Calculated properties

Formula & Space group & Method & V/N [Å³ per atom] \\
\hline
Ba3PuZr2O9 & P-3m1, No. 164 & DFT (r2SCAN) & 15.6 \\
La2Ni4AuAs3 & P-4m2, No. 115 & DFT (r2SCAN) & 17.4 \\